Computed values

crystal  space group  theory  shortest bond length from Se to its first coordination sphere [angstrom]  maximum first-shell bond length around selenium [angstrom]
In₄Se₅S  Cm, No. 8  r2SCAN+D3(BJ)  2.620  2.815
LaSr₂NaSe₄  P2/m, No. 10  r²SCAN  2.995  3.155
CdCu₂GeSe₃Te  Cm, No. 8  r²SCAN  2.410  2.683
Cd₆Te₅Se  Cm, No. 8  HSE06  2.678  2.728
Mo₂SeTe₃  Pm, No. 6  r2SCAN+D3(BJ)  2.500  2.525
Ge₃S₅Se  Cm, No. 8  r2SCAN+rVV10  2.509  2.528
Al₂SSe₂  Cc, No. 9  r²SCAN  2.421  2.440
K3GeSe3  C2/m  r²SCAN  2.363  2.374
As₄Se₃Te₃  Cm, No. 8  r2SCAN+D3(BJ)  2.503  3.011
GaAgSe₂O₈  C2/m, No. 12  r²SCAN  1.610  1.670
Mo2WSe6  Cm  HSE06+D3  2.508  2.510
Ir₂ZrSSe₅  Cm, No. 8  r2SCAN+rVV10  2.492  2.681
LaAuSe2  C2/m  r²SCAN  2.418  2.418
TeSe₂  C2/m, No. 12  rev-vdW-DF2  2.411  2.411
ZnHgBe₂Se₄  Cm, No. 8  r²SCAN  2.193  2.618